F guest atom in an interstitial hole of the asymmetric 70° (10 -6 -4 1)/(8 -6 -2 -9) grain boundary of A3 (hcp) Ru, 79 sites prescreened with a machine-learned potential, this one at rank 1 from the most stable, 0.99 solute atoms per square nanometre by RPBE (remark: not checked against measurements; the solute changed the boundary's structure) -> segregation energy from its most stable site in bulk Ru (negative if bound) -2.46 eV